formula & symmetry & case & functional & remark & result \\
\hline
transition state in the aqueous oxidation of the Si-Si bond of SiH(SiH3)2-SiH3 (a cluster model of silicon) by H2SO5 & - & 3 further explicit waters, etchant at 1 mol/L, its parts already together, one-step oxidation; at this point: 2 Si-O bonds form, Si-Si breaks, O-O breaks and 2 H transfers & B3LYP-D4/C-PCM & - & Si–Si(leaving group) distance 2.464 Å; imaginary frequency magnitude 576 1/cm; Si···O distance for the bond being formed 2.652 Å; angle between the forming bond and the leaving-group bond 47 ° \\
CCO_ads on copper (111) & - & - & RPBE//rev-vdW-DF2 & the same calculation in rev-vdW-DF2 missed its lab check & formation energy w.r.t. CH4(g) + H2O(g) + H2(g) 4.35 eV \\
diamond cubic Si & Fd-3m & interstitial H, charge 0, spin 1/2, about D3d symmetry, nucleus: Si with 4 Si at 2.35 to 2.36 Å, 5.69 Å from the atom with the most spin, mean of 6 alike & r2SCAN on HSE06 geometries & this charge is never the stable one; probably depends on the cell's size & ∫(ρ↑ − ρ↓) dV over the atom's Voronoi cell 0.012 electrons \\
(2×2)-O_fcc/Ir(111) at θ_O = 0.25 & - & Cl atom (bonded to Si; one of 2 alike) of intact adsorbed SiH2Cl2, coverage 0.98 per nm² & r2SCAN ΔSCF on r2SCAN+rVV10 geometries & its lab check passed, but had no case like this; at best metastable, as a reacted form is lower & EB(Cl 2p3/2) (EF = 0, calibrated to one experimental line) 199.73 eV \\
amorphous InGaZnO4 (a-InGaZnO4) & - & O atom (of a hydroxyl; neighbours Ga at 1.87 Å (which has 5 O), In at 2.10 Å (6 O); H at 0.995 Å; 1.0 Å from the defect) at interstitial H (charge +1; as a hydroxyl; nearest metals Ga at 2.3 Å, In at 2.6 Å, Ga at 2.6 Å, Zn at 2.7 Å and Ga at 2.9 Å), 1 eV broadening, energy scale calibrated to ZnO's measured peak & r2SCAN with a full core hole & not checked against measurements; a learned potential made the glass & O K-edge XAS cross section at the maximum of the sole peak 1.53 Mb \\
adsorbate-free monoclinic ZrO2(-111) surface & - & ordered monolayer of the thiol C18H38S (R-SH → RS* + H*, R = octadecyl, H* on a surface anion), 2.25 molecules per nm², 1 per cell & rev-vdW-DF2 & this kind of calculation missed its lab check; such tilts were far too large & polar angle of the tail axis measured from the substrate normal 66 ° \\
amorphous Ga2O3 (a-Ga2O3) & - & Ga atom (bonded to 5 O; 2.55 Å from the defect) at interstitial H (charge -1; as a hydroxyl; nearest metals Ga at 2.4 Å, Ga at 2.6 Å, Ga at 2.7 Å, Ga at 2.8 Å and Ga at 2.9 Å) & HSE06 on r2SCAN geometries & such values missed their lab check; a learned potential made the glass; metals trap two of the electrons, and in HSE06 such forms are almost never as stable as charge +1; includes a lasting rearrangement of the glass & C_Q(⁷¹Ga) 6.1 MHz \\
gas-phase reaction InMe2F → InMe2 + F & - & - & PBE0-D3(BJ) & - & In-F bond length to the leaving ligand in the reactant 1.982 Å; total Wiberg-Mayer bond index to the leaving ligand 0.59; compliance-based force constant of the bond that breaks 281 N/m; atoms-in-molecules (AIM) charge on the leaving ligand in the reactant -0.77 e; electronic dissociation energy to frozen fragments 520 kJ/mol \\